Simulation summary

A neutral barium-site vacancy (VBa) (9-fold site) in Ba3Mg2Cu2Sb4 in P-3m1, No. 164 (44-atom cell) was studied in r²SCAN (remark: doubtful: the moment doesn't fit the electron count, so bands are partly filled on this k-mesh), where its M_tot per cell equals 0.652 μB and its largest local spin magnetic moment μ_spin equals 0.037 μB.
Within HSE06, Al3Ga3S6Te2Se in Cm, No. 8 is found to have a volumetric mass density of 3.693 g/cm³, an average nearest-neighbor distance ⟨dNN⟩ of 2.338 angstrom, an a-axis length of 13.15 angstrom, a lattice constant b of 11.22 angstrom, a c of 5.462 angstrom and a conventional unit-cell parameter β of 114.4 °.
Molybdenum-site yttrium (YMo) (12-fold site) in Mo3B2 in P4/mbm, No. 127 (4.17% Y) was studied in r2SCAN+SOC, where its electronic density of states near the Fermi level (within about 0.4 eV) equals 0.486 states/eV per atom.
Nb5Ge3 in Fmmm was studied in GGA-PBEsol, where its electronic density of states near the Fermi level (within about 0.4 eV) equals 0.442 states/eV per atom.